Relaxed structures from a DFT study of an O vacancy near the interface of amorphous HfO2 on monolayer WSe2

They can include metastable forms and reference structures, such as a clean host or a free molecule. Learned potentials proposed many of the starting structures, and made any amorphous part.

A periodic cell (H16Hf100O207Se64W32), relaxed in HSE06+D3(BJ):
419
Lattice="13.1978 11.4296 0 -13.1978 11.4296 0 0 0 20.1295" pbc="T T T"
Se -4.536 6.419 1.546
Se 6.988 14.962 1.545
Se -4.545 17.848 1.547
Se -2.861 3.531 1.562
Se 0.401 3.534 1.6
Se 3.664 3.511 1.626
Se -1.225 6.393 1.586
Se 2.032 6.404 1.619
Se 5.295 6.394 1.584
Se -9.539 9.3 1.618
Se -6.179 9.283 1.574
Se -2.872 9.268 1.579
Se 0.403 9.255 1.608
Se 3.654 9.291 1.628
Se 7.006 9.281 1.577
Se 10.32 9.27 1.58
Se -11.167 12.104 1.633
Se -7.871 12.133 1.617
Se -4.526 12.111 1.558
Se -1.231 12.112 1.595
Se 2.031 12.099 1.628
Se 5.323 12.133 1.613
Se 8.671 12.113 1.556
Se 11.968 12.118 1.601
Se 3.665 14.941 1.611
Se -6.213 14.962 1.555
Se -2.864 14.96 1.56
Se 0.4 14.962 1.587
Se -1.234 17.827 1.571
Se 2.032 17.838 1.602
Se 5.302 17.829 1.569
Se 0.401 20.692 1.6
W -2.892 5.443 3.204
W 3.67 5.43 3.25
W -6.198 5.45 3.177
W -7.859 8.33 3.2
W -4.537 8.318 3.211
W -1.249 8.294 3.244
W 5.335 8.327 3.211
W 8.656 8.318 3.209
W -6.178 11.182 3.224
W -2.891 11.168 3.236
W 7.016 11.185 3.221
W 10.305 11.17 3.235
W -4.534 14.023 3.196
W -1.25 14.017 3.244
W 5.348 14.044 3.242
W 8.662 14.024 3.194
W -6.199 16.881 3.187
W -2.894 16.875 3.2
W 0.382 16.87 3.238
W 3.67 16.863 3.231
W -1.249 19.724 3.236
W -1.251 2.588 3.253
W 2.026 2.575 3.28
W 0.383 5.438 3.257
W 2.041 8.308 3.275
W -12.807 11.152 3.28
W -9.509 11.171 3.285
W 0.391 11.152 3.277
W 3.688 11.171 3.284
W -7.849 14.041 3.251
W 2.027 14.006 3.268
W 2.042 19.74 3.261
Se -4.554 6.395 4.832
Se 5.353 6.408 4.828
Se -6.156 14.995 4.844
Se 7.036 14.998 4.839
Se -4.551 17.829 4.838
Se 5.35 17.839 4.812
Se 0.375 3.546 4.921
Se 3.68 3.535 4.909
Se -2.918 3.555 4.872
Se -1.275 6.39 4.9
Se 2.023 6.39 4.902
Se -9.484 9.246 4.909
Se 0.383 9.242 4.924
Se -6.195 9.263 4.859
Se -2.903 9.258 4.889
Se 3.712 9.251 4.917
Se 7.002 9.267 4.859
Se 10.295 9.257 4.883
Se -11.162 12.103 4.942
Se -7.811 12.14 4.909
Se -4.536 12.138 4.877
Se -1.263 12.121 4.911
Se 2.035 12.11 4.937
Se 5.385 12.146 4.904
Se 8.658 12.139 4.875
Se 11.932 12.117 4.915
Se -2.912 14.985 4.869
Se 0.378 14.982 4.906
Se 3.68 14.972 4.895
Se -1.27 17.819 4.888
Se 2.024 17.82 4.883
Se 0.385 20.667 4.917
H -7.37 6.634 7.043
H 2.88 5.741 7.12
H 5.86 6.68 7.07
H 2.838 17.159 7.136
H -4.716 7.024 7.311
O -7.738 14.874 7.265
O 5.445 14.855 7.271
H -4.74 18.656 7.324
H 0.383 0.354 7.537
H 0.364 11.782 7.537
O 3.562 6.104 7.693
O 0.136 10.855 7.699
O 3.532 17.52 7.694
O 0.154 22.284 7.693
O 0.947 2.076 7.77
O -2.235 2.525 7.801
O 0.949 13.537 7.761
O -2.208 13.925 7.832
O -7.056 6.291 7.889
O 6.169 6.327 7.912
O -4.804 7.712 7.979
O 8.373 7.87 8.036
Hf -7.233 13.168 8.099
Hf 5.957 13.153 8.104
O -10.382 9.397 8.198
O 2.832 9.367 8.178
O -9.169 12.401 8.281
O 4.021 12.381 8.263
O -0.118 5.028 8.482
O 1.039 7.668 8.54
O -5.227 12.785 8.454
O 7.957 12.791 8.467
O -0.122 16.495 8.488
Hf -0.516 3.149 8.607
Hf -0.506 14.619 8.613
O 1.039 19.108 8.561
Hf 5.002 4.719 8.723
Hf 4.991 16.134 8.733
O -1.267 8.627 8.895
O -7.164 11.158 8.933
O -1.266 20.087 8.939
O -2.523 6.382 9.016
O 6.023 11.152 9.001
O -2.535 17.866 9.041
O 3.179 3.796 9.127
Hf 2.984 7.517 9.113
Hf 0.64 9.644 9.103
Hf -10.801 13.323 9.087
Hf 2.397 13.32 9.069
Hf 3.003 18.962 9.105
Hf 0.667 21.088 9.104
O 3.166 15.234 9.165
Hf -3.195 8.244 9.296
O -8.176 8.554 9.295
Hf -9.112 10.489 9.281
Hf 4.064 10.472 9.277
Hf 9.908 13.449 9.319
O 4.995 8.516 9.36
Hf -3.274 13.448 9.354
Hf -3.197 19.73 9.362
Hf -0.466 6.68 9.545
Hf -6.376 7.476 9.468
Hf 6.826 7.496 9.525
O -4.43 15.169 9.616
O 8.769 15.17 9.595
Hf -0.476 18.143 9.566
O -3.333 11.211 9.722
O 9.853 11.183 9.688
O 5.8 14.329 9.706
O -7.371 14.354 9.7
O -5.092 9.188 9.829
O -11.091 11.4 9.825
O 2.098 11.392 9.782
Hf -5.387 11.22 9.87
Hf 7.798 11.237 9.928
O 8.052 9.234 10.007
O -1.431 1.327 10.192
O 0.848 2.929 10.221
O 4.051 6.021 10.222
O 0.825 14.327 10.226
O -6.729 16.935 10.203
O 6.505 16.876 10.192
O 4.148 17.553 10.176
O -1.905 3.626 10.322
O -1.481 12.76 10.31
O -1.9 15.073 10.313
Hf -3.279 5.175 10.579
O 1.619 6.234 10.601
O 2.247 9.03 10.606
Hf -3.284 16.623 10.589
O 1.674 17.647 10.609
O 2.256 20.455 10.629
O -4.404 7.025 10.703
O -4.416 18.468 10.719
O -0.147 10.578 10.91
O -0.155 21.994 10.923
Hf 2.372 4.355 10.996
Hf -5.895 14.741 11.036
Hf 7.295 14.759 11.018
Hf 2.326 15.756 11.019
O -4.825 12.873 11.089
O 8.405 12.884 11.089
O 3.172 13.511 11.107
O -10.006 13.568 11.115
O -0.094 8.019 11.181
O -2.716 8.973 11.204
O -0.068 19.425 11.211
O 4.264 10.736 11.341
O -8.886 10.757 11.342
Hf 11.157 11.128 11.291
O -2.703 20.408 11.264
O -1.635 6.064 11.376
Hf -2.046 11.087 11.357
O -1.647 17.503 11.402
O -6.804 7.839 11.557
O 6.362 7.849 11.618
O -6.114 10.488 11.683
Hf -0.552 2.641 11.782
Hf 1.696 10.996 11.815
Hf -0.587 14.039 11.808
Hf 5.209 6.052 11.906
Hf -11.527 10.951 11.85
Hf 5.242 17.493 11.889
O -4.365 4.35 12.099
Hf 1.693 7.728 12.112
Hf -4.739 8.735 12.055
Hf 8.433 8.764 12.122
O -4.365 15.798 12.111
Hf 1.738 19.137 12.136
O -6.923 13.317 12.283
O 6.296 13.315 12.271
O 0.883 4.213 12.383
O 3.755 4.672 12.399
Hf -8.826 12.7 12.413
Hf 4.395 12.693 12.398
O 0.847 15.614 12.385
O 3.758 16.124 12.353
O 3.779 7.771 12.479
O 6.314 15.845 12.542
O -6.874 15.861 12.531
O 3.84 19.23 12.469
Hf 5.222 9.34 12.607
Hf -7.902 9.359 12.598
O 0.762 12.655 12.644
O 11.238 12.689 12.644
O 0.741 1.22 12.658
Hf -1.506 7.631 12.652
Hf -1.49 19.072 12.682
O -1.931 12.633 12.779
O 9.352 10.637 12.91
O -3.823 10.654 12.882
Hf -5.567 11.945 13.118
Hf 7.655 11.926 13.093
O 1.352 9.495 13.151
O 1.38 20.873 13.18
O -1.404 3.683 13.33
O -10.266 11.586 13.336
O 2.955 11.589 13.341
O -1.474 15.119 13.309
O -3.452 8.029 13.493
O 5.633 11.247 13.54
O 0.439 7.051 13.572
O -7.599 11.283 13.613
O 0.447 18.421 13.557
O -3.449 19.52 13.599
O -6.027 8.915 13.682
O 7.115 8.979 13.713
O -1.29 9.501 13.661
O -4.648 13.688 13.772
O 8.589 13.661 13.77
O -1.22 20.878 13.761
Hf 7.867 15.63 13.93
Hf -5.349 15.666 13.932
O -9.515 13.883 13.987
O 3.702 13.897 13.953
Hf 0.031 5.016 14.133
O -5.194 6.198 14.109
O -1.755 6.169 14.14
O 5.221 6.3 14.07
Hf -0.036 16.434 14.102
O -5.231 17.666 14.131
O 5.275 17.737 14.05
Hf -2.644 2.364 14.223
O -1.794 17.617 14.162
Hf -2.686 13.813 14.269
Hf 4.28 4.332 14.432
Hf 1.879 12.971 14.442
Hf 4.327 15.775 14.397
Hf -11.338 12.946 14.459
O 2.688 5.561 14.618
O -8.341 8.984 14.622
O 4.77 9 14.632
O 2.765 17.013 14.603
Hf 10.298 9.946 14.813
Hf -2.956 10.022 14.778
O 0.634 14.511 14.816
O 0.673 3.104 14.851
Hf 0.343 9.431 15.032
O -3.592 4.226 15.141
Hf -6.526 7.53 15.08
Hf 6.602 7.555 15.085
O -5.514 11.355 15.102
O 7.646 11.432 15.119
O -6.956 15.287 15.073
O 6.268 15.294 15.088
Hf 0.394 20.77 15.14
Hf -3.432 6.474 15.16
O 10.443 11.995 15.156
O -3.603 15.689 15.154
Hf -3.468 17.919 15.203
Hf 3.472 7.272 15.251
O -3.013 12.072 15.316
Hf 3.561 18.711 15.255
O 1.233 11.247 15.423
Hf 5.618 10.764 15.529
O -11.978 11.239 15.451
Hf -7.562 10.728 15.559
O 2.011 8.557 15.767
O 2.216 20.09 15.778
O -3.018 8.34 15.928
O -1.259 10.332 15.996
O -2.954 19.714 16.044
O -1.712 2.588 16.101
O -1.727 14.011 16.119
O -0.074 16.569 16.108
O -0.062 5.169 16.162
O -1.23 21.617 16.165
O -5.218 6.853 16.443
O -7.953 7.092 16.413
O 5.163 7.107 16.407
O 2.283 2.067 16.478
O 4.23 3.962 16.535
O 7.921 6.95 16.457
O 2.27 13.514 16.454
O 4.237 15.386 16.506
O -6.506 9.359 16.598
O 6.602 9.393 16.615
O -7.116 12.561 16.647
O 6.041 12.57 16.669
O -0.028 19.288 16.665
O -9.164 11.075 16.816
O 3.999 11.097 16.791
Hf 0.226 3.204 16.91
O -0.353 8.013 16.871
Hf -4.885 12.191 16.931
O -5.066 14.267 16.874
O 8.109 14.28 16.903
Hf 0.216 14.638 16.884
O 9.548 10.614 17
Hf 8.231 12.198 16.982
O -2.989 5.804 17.083
O 2.925 6.587 17.08
Hf -1.814 11.991 17.148
Hf 11.406 11.988 17.067
Hf -7.003 14.788 17.06
Hf 6.185 14.832 17.084
O 3.012 18.009 17.081
O -3.569 10.585 17.166
O -3.126 17.249 17.157
Hf -3.12 3.694 17.255
Hf -3.113 15.148 17.306
Hf -11.254 11.567 17.405
Hf 1.93 11.588 17.391
O 0.07 1.169 17.585
O 0.073 12.611 17.589
Hf 1.642 7.996 17.833
Hf -2.375 8.881 17.793
Hf -0.752 17.616 17.827
Hf 1.758 19.431 17.822
Hf -0.844 6.094 17.919
O 9.941 13.06 17.931
Hf -2.617 20.409 17.912
O -3.237 13.1 18.014
O -6.754 16.564 18.002
Hf 3.206 3.093 18.082
Hf 3.197 14.562 18.059
O -1.298 15.579 18.134
O 6.469 16.566 18.052
O -1.313 4.069 18.172
Hf 4.691 6.456 18.218
Hf 4.773 17.904 18.237
Hf -5.003 6.435 18.323
O 1.383 9.951 18.285
O 1.408 15.21 18.336
Hf -5.082 17.822 18.309
O 1.392 21.363 18.284
O 1.414 3.742 18.375
Hf -8.107 11.919 18.423
Hf 5.039 11.943 18.418
O -5.875 11.473 18.538
O -4.317 8.371 18.605
Hf -6.098 9.426 18.551
Hf 6.942 9.402 18.586
O 7.272 11.448 18.573
O 8.776 8.391 18.694
O -1.434 10.519 18.693
O -7.972 13.995 18.655
O 5.202 14.008 18.661
O 11.553 10.627 18.767
O -10.077 12.543 18.787
O 3.087 12.576 18.77
O -1.841 18.921 18.839
O -4.185 4.57 18.934
O 0.78 6.604 18.889
O -1.961 7.369 18.939
O -6.704 7.488 18.919
O 6.396 7.46 18.923
O 3.558 8.049 18.95
H -0.487 10.397 18.875
O 0.827 18.052 18.866
O -4.25 15.975 18.967
O 3.664 19.505 18.957
H -0.728 21.915 19.037
O 3.609 4.947 19.147
O 3.637 16.396 19.135
H 2.689 5.251 19.249
H -9.029 8.904 19.169
H 4.033 8.882 19.184
O -7.914 10.087 19.177
O 5.173 10.102 19.187
H 2.725 16.725 19.228
H -4.771 15.394 19.529
H 8.478 15.432 19.496
